pseudomorphic Ta on Mo(100) by RPBE (remark: the same calculation in r2SCAN+rVV10 missed its lab check on wetting) => energy per atom to add monolayer 1 from the unstrained bulk metal (negative if it wets) -0.27 eV, energy per atom to add monolayer 2 from the unstrained bulk metal -0.13 eV, energy per atom to add monolayer 3 from the unstrained bulk metal -0.13 eV, change in surface energy from the first monolayer, against the bulk metal -0.43 J/m², binding energy per atom of the first monolayer against free atoms (positive if bound) 7.74 eV, energy per atom to bury the first monolayer under the substrate's top layer 0.06 eV
pseudomorphic Au/Re(0001) by r2SCAN+rVV10 (remark: this method missed its lab check on wetting) => energy per atom to add monolayer 1 from the unstrained bulk metal (negative if it wets) -0.42 eV, energy per atom to add monolayer 2 from the unstrained bulk metal -0.04 eV, energy per atom to add monolayer 3 from the unstrained bulk metal 0.02 eV, change in surface energy from the first monolayer, against the bulk metal -1.02 J/m², binding energy per atom of the first monolayer against free atoms (positive if bound) 4.24 eV, energy per atom to bury the first monolayer under the substrate's top layer 1.64 eV
pseudomorphic Ir on Os(0001) by r2SCAN+rVV10 (remark: this method missed its lab check on wetting) => energy per atom to add monolayer 1 from the unstrained bulk metal (negative if it wets) -0.34 eV, energy per atom to add monolayer 2 from the unstrained bulk metal 0.06 eV, energy per atom to add monolayer 3 from the unstrained bulk metal 0.07 eV, change in surface energy from the first monolayer, against the bulk metal -0.85 J/m², binding energy per atom of the first monolayer against free atoms (positive if bound) 7.92 eV, energy per atom to bury the first monolayer under the substrate's top layer 0.51 eV
pseudomorphic Ir on monolayer WSe2 by GGA-PBEsol (remark: the same calculation in r2SCAN+rVV10 missed its lab check on wetting) => energy per atom to add monolayer 1 from the unstrained bulk metal (negative if it wets) 3.87 eV, energy per atom to add monolayer 2 from the unstrained bulk metal 0.69 eV, energy per atom to add monolayer 3 from the unstrained bulk metal 0.88 eV, change in surface energy from the first monolayer, against the bulk metal 6.69 J/m², binding energy per atom of the first monolayer against free atoms (positive if bound) 4.51 eV
pseudomorphic Au on Al(100) by GGA-PBEsol (remark: the same calculation in r2SCAN+rVV10 missed its lab check on wetting) => energy per atom to add monolayer 1 from the unstrained bulk metal (negative if it wets) -0.52 eV, energy per atom to add monolayer 2 from the unstrained bulk metal 0.14 eV, energy per atom to add monolayer 3 from the unstrained bulk metal -0.01 eV, change in surface energy from the first monolayer, against the bulk metal -1.03 J/m², binding energy per atom of the first monolayer against free atoms (positive if bound) 4.25 eV, energy per atom to bury the first monolayer under the substrate's top layer 0.02 eV
pseudomorphic Mo on bare TiC(100) by GGA-PBEsol (remark: the same calculation in r2SCAN+rVV10 missed its lab check on wetting) => energy per atom to add monolayer 1 from the unstrained bulk metal (negative if it wets) 1.26 eV, energy per atom to add monolayer 2 from the unstrained bulk metal -0.19 eV, energy per atom to add monolayer 3 from the unstrained bulk metal 0.30 eV, change in surface energy from the first monolayer, against the bulk metal 2.16 J/m², binding energy per atom of the first monolayer against free atoms (positive if bound) 5.86 eV
pseudomorphic W/V(100) by GGA-PBEsol (remark: the same calculation in r2SCAN+rVV10 missed its lab check on wetting) => energy per atom to add monolayer 1 from the unstrained bulk metal (negative if it wets) 0.64 eV, energy per atom to add monolayer 2 from the unstrained bulk metal 0.31 eV, energy per atom to add monolayer 3 from the unstrained bulk metal 0.27 eV, change in surface energy from the first monolayer, against the bulk metal 1.17 J/m², binding energy per atom of the first monolayer against free atoms (positive if bound) 8.51 eV, energy per atom to bury the first monolayer under the substrate's top layer -0.47 eV
pseudomorphic Co/Nb(110) by GGA-PBEsol (remark: the same calculation in r2SCAN+rVV10 missed its lab check on wetting) => energy per atom to add monolayer 1 from the unstrained bulk metal (negative if it wets) 0.31 eV, energy per atom to add monolayer 2 from the unstrained bulk metal 0.56 eV, energy per atom to add monolayer 3 from the unstrained bulk metal 0.49 eV, change in surface energy from the first monolayer, against the bulk metal 0.65 J/m², binding energy per atom of the first monolayer against free atoms (positive if bound) 5.51 eV, energy per atom to bury the first monolayer under the substrate's top layer 0.02 eV
pseudomorphic Os/Zr(0001) by rev-vdW-DF2 (remark: the same calculation in r2SCAN+rVV10 missed its lab check on wetting) => energy per atom to add monolayer 1 from the unstrained bulk metal (negative if it wets) 0.81 eV, energy per atom to add monolayer 2 from the unstrained bulk metal 1.84 eV, change in surface energy from the first monolayer, against the bulk metal 1.45 J/m², binding energy per atom of the first monolayer against free atoms (positive if bound) 7.91 eV, energy per atom to bury the first monolayer under the substrate's top layer -0.67 eV
pseudomorphic Zn on V(110) by GGA-PBEsol (remark: the same calculation in r2SCAN+rVV10 missed its lab check on wetting) => energy per atom to add monolayer 1 from the unstrained bulk metal (negative if it wets) -0.62 eV, energy per atom to add monolayer 2 from the unstrained bulk metal -0.10 eV, energy per atom to add monolayer 3 from the unstrained bulk metal 0.01 eV, change in surface energy from the first monolayer, against the bulk metal -1.61 J/m², binding energy per atom of the first monolayer against free atoms (positive if bound) 2.20 eV, energy per atom to bury the first monolayer under the substrate's top layer 0.96 eV
pseudomorphic V on Cu(110) by r2SCAN+rVV10 (remark: this method missed its lab check on wetting) => energy per atom to add monolayer 1 from the unstrained bulk metal (negative if it wets) 0.85 eV, energy per atom to add monolayer 2 from the unstrained bulk metal 0.03 eV, energy per atom to add monolayer 3 from the unstrained bulk metal 0.22 eV, change in surface energy from the first monolayer, against the bulk metal 1.52 J/m², binding energy per atom of the first monolayer against free atoms (positive if bound) 4.06 eV, energy per atom to bury the first monolayer under the substrate's top layer -0.25 eV
pseudomorphic Ru on Pd(100) by rev-vdW-DF2 (remark: the same calculation in r2SCAN+rVV10 missed its lab check on wetting) => energy per atom to add monolayer 1 from the unstrained bulk metal (negative if it wets) 1.13 eV, energy per atom to add monolayer 2 from the unstrained bulk metal -0.25 eV, energy per atom to add monolayer 3 from the unstrained bulk metal 0.38 eV, change in surface energy from the first monolayer, against the bulk metal 2.35 J/m², binding energy per atom of the first monolayer against free atoms (positive if bound) 6.03 eV, energy per atom to bury the first monolayer under the substrate's top layer -0.79 eV
pseudomorphic Ag/Zn(0001) by r2SCAN+rVV10 (remark: this method missed its lab check on wetting) => energy per atom to add monolayer 1 from the unstrained bulk metal (negative if it wets) 0.49 eV, energy per atom to add monolayer 2 from the unstrained bulk metal 0.40 eV, energy per atom to add monolayer 3 from the unstrained bulk metal 0.34 eV, change in surface energy from the first monolayer, against the bulk metal 1.35 J/m², binding energy per atom of the first monolayer against free atoms (positive if bound) 2.68 eV, energy per atom to bury the first monolayer under the substrate's top layer -0.12 eV
pseudomorphic Co film on the bare Ta-terminated θ-TaN(0001) surface by rev-vdW-DF2 (remark: the same calculation in r2SCAN+rVV10 missed its lab check on wetting) => energy per atom to add monolayer 1 from the unstrained bulk metal (negative if it wets) -0.09 eV, energy per atom to add monolayer 2 from the unstrained bulk metal 0.55 eV, energy per atom to add monolayer 3 from the unstrained bulk metal 0.44 eV, change in surface energy from the first monolayer, against the bulk metal -0.19 J/m², binding energy per atom of the first monolayer against free atoms (positive if bound) 5.26 eV
pseudomorphic Pt/W(110) by RPBE (remark: the same calculation in r2SCAN+rVV10 missed its lab check on wetting) => energy per atom to add monolayer 1 from the unstrained bulk metal (negative if it wets) -1.07 eV, energy per atom to add monolayer 2 from the unstrained bulk metal 0.01 eV, energy per atom to add monolayer 3 from the unstrained bulk metal 0.19 eV, change in surface energy from the first monolayer, against the bulk metal -2.38 J/m², binding energy per atom of the first monolayer against free atoms (positive if bound) 5.90 eV, energy per atom to bury the first monolayer under the substrate's top layer 1.04 eV
pseudomorphic Re on Os(0001) by r2SCAN+rVV10 (remark: this method missed its lab check on wetting) => energy per atom to add monolayer 1 from the unstrained bulk metal (negative if it wets) -0.15 eV, energy per atom to add monolayer 2 from the unstrained bulk metal -0.06 eV, energy per atom to add monolayer 3 from the unstrained bulk metal -0.07 eV, change in surface energy from the first monolayer, against the bulk metal -0.37 J/m², binding energy per atom of the first monolayer against free atoms (positive if bound) 8.11 eV, energy per atom to bury the first monolayer under the substrate's top layer -0.26 eV